Computed values

SnPtS2SeTe [P1, no. 1] / rVV10 / bulk modulus: 39 GPa
Sn4S7Te [R3m, no. 160] / DFT-PBEsol (remark: doubtful: the gap is so narrow that the bands may be inverted) / electron effective mass: 0.39 electron masses
SrAu2AgAl2 [C2/m, no. 12] / DFT-HSE06 / density of states within about 0.4 eV of the Fermi level: 0.297 states/eV per atom
PbZn4Te2Se3 [Cm, no. 8] / DFT-r2SCAN (remark: without LO-TO splitting) / highest zone-center phonon: 218 cm⁻¹
Ca3MoO6 [C2/m, no. 12] / DFT-PBEsol / shear modulus (Hill average): 53.31 GPa / Young's modulus (Hill average): 140.0 GPa / Poisson's ratio (Hill average): 0.313 / longitudinal speed of sound in a polycrystal: 6.987 km/s / transverse speed of sound in a polycrystal: 3.643 km/s
MgZn2CdS2Se2 [Pm] / DFT-HSE06 / hole mass (harmonic mean over directions): 0.400 m_e / shear modulus (Hill average): 23.52 GPa / Young's modulus (Hill average): 62.45 GPa / highest zone-centre vibration of the computed cell: 342.6 cm⁻¹ / energy of mixing from MgCd3S2Se2 and MgZn3S2Se2 in the Pm structure: -0.880 meV/atom / Poisson's ratio (Hill average): 0.328
Zn3Se2Te [P3m1, no. 156] / Stillinger-Weber (force field) / volume: 24.7 Å³ per atom
Ba2Bi3 [Immm, no. 71], +1% biaxial strain parallel to (001) / MACE-MPA-0 (machine-learned potential) / energy relative to the unstrained cell: 1.917 meV/atom / mean in-plane stress, positive in tension: 0.767 GPa
TaNbSe [P4/nmm] / rVV10 / volume: 19.7 Å³ per atom
Ca2La4Hf2ON [I4/mmm] / DFT-r2SCAN / volume: 25.5 Å³ per atom
ZrS3 [P2_1/m, no. 11], uniaxially strained by -2% along [100] / DFT (LDA) / volume: 19.3 Å³ per atom
TaTiMn4 [F-43m, no. 216] / WC / density of states within about 0.2 eV of the Fermi level: 1.547 states/eV per atom / spin polarisation near the Fermi level: -2.73 % / largest spin moment on one atom: 0.331 μB
InGa6Sb7 [R3m] / DFT-PBEsol / elastic constant C44: 25.43 GPa / Poisson's ratio (Hill average): 0.263 / Vickers hardness (empirical estimate): 4.220 GPa / longitudinal speed of sound in a polycrystal: 3.943 km/s / transverse speed of sound in a polycrystal: 2.236 km/s / elastic Debye temperature: 239.8 K
TaWGeSi3 [P4mm, no. 99] / DFT (LDA) / density of states within about 0.2 eV of the Fermi level: 0.234 states/eV per atom
Ca3S2Te [P-3m1], -2.25% biaxial strain in the (0001) plane, other dimensions held / DD-r2SCANH / computed band gap: 2.25 eV
BaSrPdGa [R3m, no. 160], under 4 GPa pressure / vdW-DF2 / computed band gap: 0.00 eV
Hf2TiCoV4Ge4 [Amm2, no. 38] / DFT-HSE06 / volume: 15.4 Å³ per atom
cubic antiperovskite Ni3InC / DFT-PBEsol / density of states within about 0.2 eV of the Fermi level: 0.440 states/eV per atom / shear modulus (Hill average): 77.34 GPa / Young's modulus (Hill average): 207.0 GPa / elastic constant C11: 359.9 GPa / elastic constant C12: 139.6 GPa / elastic constant C44: 60.86 GPa
Ag2HgSiSe3Te [Cm, no. 8], +1.5% biaxial strain parallel to (001) / optB86b-vdW / density of states within about 0.2 eV of the Fermi level: 0.076 states/eV per atom
HfCoP [P-6m2, no. 187] / MS-B86bl / formation energy: -0.98 eV per atom
MoW3N2 [Pmm2, no. 25] / DFT-PBEsol / volume: 11.9 Å³ per atom
CuAlGe [F-43m, no. 216] / DFT-r2SCAN / volume: 16.6 Å³ per atom
Nb2Pt3 [I4/mmm, no. 139] / DFT-PBEsol / density: 15.77 g/cm³ / mean distance to the nearest neighbour: 2.724 Å / lattice constant a: 3.398 Å / lattice constant c: 14.06 Å / mean distance from the Nb site to its 14 nearest neighbours: 2.968 Å
ScHf3Zr2 [P-62m, no. 189] / r2SCAN+SOC / density of states within about 0.2 eV of the Fermi level: 0.639 states/eV per atom